Compound & System & Method & Remark & Average oxygen–aluminum distance for the bonds that attach the adsorbate to the surface [Å] & Mean Bader (QTAIM) charge of a molecule's largest adsorbed fragment [e] & Inhibitor-induced change in the dipole moment of the cell, relative to the uninhibited surface, positive if its positive end points away from the surface [e Å] \\
\hline
OH-terminated amorphous Al$_{2}$O$_{3}$ (7.2 OH nm⁻²) & full inhibitor layer of butylphosphonic acid (bound by BuPO3H2 + OH* → PC4H10O3* + H2O), 1.11 nm² surface unit cell, packing density 5.4 molecules/nm² & r²SCAN+rVV10 & one patch of a glass that a learned potential made; some protons have moved; the slab has a lower form & 1.82 & -1.15 & 0.27 \\